{"formula": "Al1 Cs1 Se5 Zn3", "sg": "P222₁", "xc": "r2SCAN+rVV10", "density [g/cc]": 4.95, "energy relative to competing phases [meV per atom]": 51, "cohesive energy Ec [eV atom⁻¹]": 3.31}